Computed values

When the lead tin selenide PbSn₂Se₃ [P-3m1, trigonal] is calculated with HSEsol, the V/N is 26.8 Å³/atom.

We ran rigid-ion Morse (force field) on the magnesium zirconium titanium oxide Mg₂ZrTiO₆ [R3, rhombohedral] (under biaxial strain of +2.4% in the (11-20) plane, other dimensions fixed) and found that its ΔE vs. the undeformed cell is 16.74 meV per atom and its mean biaxial stress (tension positive) is 9.565 GPa.